HSE06 gives Pt on Ga's site in zinc-blende GaAs in F-43m (charge +1, spin 1, about Cs symmetry, nucleus: As with 4 Ga at 2.45 to 2.46 Å, 6.16 Å from the atom with the most spin, mean of 2 alike) (remark: the ground state is unsure; sensitive to the k-mesh; the isotropic part lacks core polarization; in a test radical the isotropic part was over 25% off the all-electron value) an arsenic-75 hyperfine tensor eigenvalue with the smallest absolute value of 14.7 MHz, an arsenic-75 hyperfine tensor eigenvalue with the middle absolute value of 15.0 MHz and an arsenic-75 hyperfine tensor eigenvalue with the largest absolute value of 29.0 MHz.